Calculated properties

According to PET-OMat-S (machine-learned potential), W2RuCo3 (space group R-3m, no. 166) has a lowest optical phonon at the zone centre (negative if imaginary) of -99.66 cm⁻¹. According to PBEsol+U, K2NaUCl6 (space group Fm-3m) has a largest spin moment on one atom of 2.639 μB. According to HSE06, Sc5RhAu4 (space group P4/mmm, no. 123) has a density of states within about 0.2 eV of the Fermi level of 0.402 states/eV per atom. According to PBEsol, TiCo4Ir3 (space group I4/mmm, no. 139) (at 9 GPa) (remark: doubtful: it relaxed to a cell whose proportions differ from the given one's by over 8%) has a net moment of 0.71 μB/atom. According to rVV10, C2CdN2Se2 (space group P2_1/c, no. 14) has an energy of formation of 0.21 eV/atom. According to HSE06, Ta7Mo (space group Pmmm, no. 47) has a calculated band gap of 0.00 eV. At the LDA level, NaIBr (space group Cm, no. 8) shows a calculated smallest direct gap of 1.171 eV. According to SevenNet-l3i5 (machine-learned potential), Sr2CuGaO3S (space group P4/nmm, no. 129) (+5.4% shear strain between [001] and [110]) has an energy relative to the unstrained cell of 6.550 meV/atom and a shear stress of 2.585 GPa. At the PBEsol level, La4CuO7 (space group C2/m, no. 12) shows a volume of 14.8 Å³/atom. According to r2SCAN, Ba2Pd6GaAs (space group R-3m, no. 166) has a bulk modulus of 87 GPa. According to PBEsol, MoFe4Au (space group F-43m, no. 216) (-1% biaxial strain in the (001) plane) (remark: doubtful) has a density of 11.81 g/cm³, a mean distance to the nearest neighbour of 2.458 Å, a shortest distance from Au to its first shell of neighbours of 2.734 Å, a longest distance from Au to its first shell of neighbours of 2.868 Å and a strain normal to the (001) plane of 0.950 %. According to PET-OMat-S (machine-learned potential), L10 CoNi (space group P4/mmm, no. 123) (started as Cmmm) has a volume of 10.8 Å³/atom.